According to DFT (PBEsol), trigonal BaLa$_{2}$Se$_{3}$ (P-3m1, #164) (+2.4% [11-20]/[0001] shear strain) has a density of states within about 0.2 eV of the Fermi level of 0.467 states/eV per atom, an energy relative to the unstrained cell of 2.687 meV/atom and a shear stress of 1.228 GPa. At the BLYP level, MnCo2Al4 (R-3m) (remark: not the ground state) shows a density of states within about 0.2 eV of the Fermi level of 0.426 states/eV per atom, a spin polarisation near the Fermi level of -14.88 % and a largest spin moment on one atom of 2.666 μB. At the vdW-DF-cx level, Ti3Sn (Pm-3m) (+1% uniaxial strain along [111]) shows a density of states within about 0.2 eV of the Fermi level of 1.479 states/eV per atom, an energy relative to the unstrained cell of 1.026 meV/atom and a uniaxial stress, positive in tension of 2.162 GPa. At the BEEF-vdW level, Pt2Cu5Ni (I4/mmm) (+1% biaxial strain in the (100) plane) (remark: doubtful: the average over energy may be far from the value at the Fermi level itself, and can even change the other way) shows a density of states within about 0.2 eV of the Fermi level of 0.720 states/eV per atom. According to SCAN+rVV10, tetragonal CaY$_{2}$AlO (P4/mmm, #123) has a density of states within about 0.2 eV of the Fermi level of 0.403 states/eV per atom. At the r2SCAN meta-GGA level, tetragonal Ta$_{2}$AgCu$_{5}$ (P4/mmm, #123) shows a density of states within about 0.2 eV of the Fermi level of 0.349 states/eV per atom. At the DFT-LDA level, CsZn4BiAs2 (P4/mmm, no. 123) shows a density of states within about 0.2 eV of the Fermi level of 0.128 states/eV per atom. According to HSE06 hybrid DFT, orthorhombic Sn$_{5}$Ge$_{2}$Si$_{3}$ (Imm2, #44) has a density of states within about 0.2 eV of the Fermi level of 0.036 states/eV per atom. At the r2SCAN meta-GGA level, hexagonal Zr$_{4}$GaZnC$_{2}$ (P-6m2, #187) shows a density of states within about 0.2 eV of the Fermi level of 0.559 states/eV per atom. At the DFT-LDA level, tetragonal yttrium disilicide (I4/mmm, #139) shows a density of states within about 0.2 eV of the Fermi level of 0.390 states/eV per atom and a mean Fermi velocity of 7.246 10⁵ m/s. At the PBEsol+SOC level, cubic ErInCu$_{4}$ (F-43m, #216) shows a density of states within about 0.2 eV of the Fermi level of 1.303 states/eV per atom, a largest spin moment on one atom of 2.401 μB and a largest orbital moment on one atom, in size of 3.358 μB. According to r2SCAN+rVV10, Sn7C (P-43m) (+1.5% shear strain between [001] and [110]) has a density of states within about 0.2 eV of the Fermi level of 0.281 states/eV per atom, an energy relative to the unstrained cell of 0.502 meV/atom and a shear stress of 0.376 GPa. At the DFT (PBEsol) level, Ga2SnTe4 (C2/m) (on the lattice of Ga2GeTe4) shows a density of states within about 0.2 eV of the Fermi level of 0.338 states/eV per atom. According to MS1, Ta3Cr (P4/mmm) (-1% biaxial strain in the (100) plane) has a density of states within about 0.2 eV of the Fermi level of 1.125 states/eV per atom, a mean Fermi velocity of 4.665 10⁵ m/s, an energy relative to the unstrained cell of 2.796 meV/atom and a mean in-plane stress, positive in tension of -2.619 GPa. At the DFT (PBEsol) level, orthorhombic TaAlRu$_{3}$ (Cmcm, #63) shows a density of states within about 0.2 eV of the Fermi level of 0.638 states/eV per atom, a shear modulus (Hill average) of 112.6 GPa, a Young's modulus (Hill average) of 295.7 GPa, a Poisson's ratio (Hill average) of 0.313, a longitudinal speed of sound in a polycrystal of 5.893 km/s and a transverse speed of sound in a polycrystal of 3.077 km/s. At the DFT (PBEsol) level, tetragonal Ir$_{2}$Au (I4/mmm, #139) (lattice parameters set to Ir$_{2}$Pt values) shows a density of states within about 0.2 eV of the Fermi level of 1.007 states/eV per atom, a mean Fermi velocity of 4.192 10⁵ m/s, a Drude plasma energy (mean over directions) of 6.433 eV, a Drude plasma energy (in the basal plane) of 6.368 eV, a Drude plasma energy (along c) of 6.561 eV and a resistivity times mean free path, ρλ (mean over directions) of 6.017 10⁻¹⁶ Ω m².